ordered Mg1.5Zn1.5As2 (Cm) by r2SCAN → mean Bader charge (Mg) 1.61 e, mean Bader charge (Zn) 0.58 e, mean Bader charge (As) -1.64 e
BiPtMg3 (P2_1/m) by r2SCAN → mean Bader charge (Mg) 1.53 e, mean Bader charge (Pt) -2.47 e, mean Bader charge (Bi) -2.13 e
In6ZrY (P4/mmm) by r2SCAN → mean Bader charge (Y) 1.46 e, mean Bader charge (Zr) 1.15 e, mean Bader charge (In) -0.43 e
SrFeF6 (R-3m) by r²SCAN+U → mean Bader charge (Sr) 1.78 e, mean Bader charge (Fe) 2.22 e, mean Bader charge (F) -0.67 e
Bi7Li3S12 (C2/m) by r2SCAN → mean Bader charge (Li) 0.91 e, mean Bader charge (Bi) 1.36 e, mean Bader charge (S) -1.02 e
Rb2Te5 (C2/m) by r²SCAN+rVV10 → mean Bader charge (Rb) 0.79 e, mean Bader charge (Te) -0.32 e
Rb2CuP (Cmcm) by r²SCAN+rVV10 → mean Bader charge (Rb) 0.72 e, mean Bader charge (Cu) -0.10 e, mean Bader charge (P) -1.34 e
AuBa2Ge (Cmcm) by r2SCAN → mean Bader charge (Ba) 1.21 e, mean Bader charge (Au) -1.31 e, mean Bader charge (Ge) -1.11 e